DFT results

ordered Sc0.5In0.5N in Pmn2_1, no. 31, superlattice with 2/2 periodicity by SevenNet-0 (machine-learned potential) → VRH shear modulus G 45.82 GPa, aggregate Young's modulus Y (VRH) 122.9 GPa, Poisson's ratio νH in the Hill approximation 0.341, longitudinal sound velocity vl (polycrystalline) 6.121 km s⁻¹, vt (polycrystal) 3.005 km s⁻¹, Debye temperature from elastic constants 404.2 K